Calculated properties

Compound, Symmetry, System, Functional, Remark, Result
ScTi3In3(0001) surface, P63/m, t_film = 7.0 Å, HISS, doubtful: it includes the strain energy of another functional's geometry, γ_surf 1.32 J m-2
Ni6BSn2, Fm-3m, -, HSE, -, density of states within about 0.4 eV of the Fermi energy 0.402 states/eV per atom
rhombohedral BaTiO3, -, "hydrogen at the oxygen position (H(O)), substituted fraction x = 1/21", GGA-PBEsol, -, ΔE_sub 3.92 eV
2H-CuAlO2, -, "ruthenium at the aluminum position (Ru(Al)), Ru doping level: 5.56%", GGA-PBEsol, -, total magnetic moment per cell 1 Bohr magnetons; maximum atom-resolved spin moment 0.621 Bohr magnetons
Rb2KCu3As2, R-3m, "neutral Rb interstitial, 32-atom cell, from the pure elements", HSE, doubtful: it includes the strain energy of another functional's geometry, defect formation enthalpy ΔH_f 2.73 eV
ZrIn6, Fm-3m, "neutral hydrogen in an interstitial position (H(i)), in the indium-rich limit, using a cell of 28 atoms", HSE, doubtful: it includes the strain energy of another functional's geometry, defect formation enthalpy ΔH_f 0.63 eV
Ni2CuSn4(0001) surface, R-3m, t_film = 8.6 Å, r²SCAN, -, density of states within about 0.2 eV of the Fermi energy 0.654 states/eV per atom
Sc3Si5, P31m, "Ga substituting for Si (6-fold site), 1 in 15", r²SCAN, -, density of states within about 0.4 eV of the Fermi energy 0.324 states/eV per atom